{"compound": "H-saturated Si(100)-2×1 (two H per dimer, one on each Si)", "system": "band of the rock of CH3 bonded to C (the 2nd highest in wavenumber of 5 such; 4 modes per cell) at the reacting site after the step Si-H* + Mo(NtBu)2(NMe2)2 → Si-Mo(NtBu)2(NMe2)* + HNMe2, simulation cell of 1.2 nm²", "method": "r2SCAN+rVV10", "remark": "the product may have lower forms", "intensity-weighted band centre (harmonic) [1/cm]": 1039, "harmonic wavenumber after deuteration (H → D) [1/cm]": 827}
{"compound": "hydrogen-covered InN(0001)", "system": "reaction In(CH3)3(g) + H* → In(CH3)2* + CH4(g) (exchange with a surface group; the molecule's C atom bonds to the surface group's H atom, and the rest of the molecule stays on the surface) at a surface In atom, 75% H coverage of the top-layer atoms, lateral cell area 1.30 nm²", "method": "HSE06-D3(BJ)//r2SCAN+rVV10", "remark": "not checked against measurements; a carrier lies partly on the slab's underside; its electronic state is in doubt; other bonds change too; the product isn't quite the equation's", "reverse activation energy from the adsorbed products [eV]": 1.90}
{"compound": "Mo(110) with no preadsorbed species", "system": "band of the C-H stretch of CH3 bonded to three Mo (the higher in wavenumber of 2 such; one mode per cell) at the reacting site after the step Pt(MeCp)Me3 → Pt(MeCp)Me2* + Me*, simulation cell of 1.1 nm²", "method": "rev-vdW-DF2", "remark": "other bonds also changed, which the equation doesn't show; the product may have lower forms", "average bond length for the stretching mode [angstrom]": 1.110}
{"compound": "ordered GeSe₀.₂₅S₀.₇₅", "space_group": "P1̄, triclinic", "system": "Si replacing Se, ordered alloy, chemical potentials referenced to the elemental phases", "method": "HSE06 hybrid DFT", "remark": "not checked against measurements", "formation energy with the Fermi level at midgap [eV]": 2.31, "ground-state defect charge for EF − EV = Eg/2 [e]": -2, "defect formation energy at the valence band maximum (q = +4) [eV]": 1.63, "defect formation energy at the valence band maximum (q = +2) [eV]": 1.90, "defect formation energy at the valence band maximum (q = +1) [eV]": 2.23, "defect formation energy at the valence band maximum (q = 0) [eV]": 2.62}